First-principles data

Crystal & System & Functional & Remark & Result \\
\hline
amorphous 1:3:6 indium-gallium-zinc oxide & Ga atom (bonded to 5 O at 1.85 to 2.03 Å), defect-free, quenched sample 5 & HSE06 on r2SCAN geometries & such values missed their lab check; a learned potential made the glass & C_Q (e²qQ/h) of ⁷¹Ga 15.7 MHz \\
amorphous oxide of In and Ga in the atomic ratio 1:1 & Ga atom (bonded to 4 O at 1.85 to 1.89 Å) (the higher in coupling of 2 such), defect-free, quenched sample 5 & r²SCAN & such values missed their lab check; a learned potential made the glass & C_Q (e²qQ/h) of ⁷¹Ga 22.7 MHz; asymmetry parameter η of the electric field gradient tensor 0.66 \\